When Y₂Pt₃In₅ (space group #36) is calculated with DFT-r2SCAN, the shear modulus of elasticity is 28 GPa and the Young's modulus E is 76 GPa. When Tl₂BaSnTe₄ (space group #121) is calculated with r2SCAN+rVV10, the shear modulus of elasticity is 8 GPa and the Young's modulus E is 21 GPa.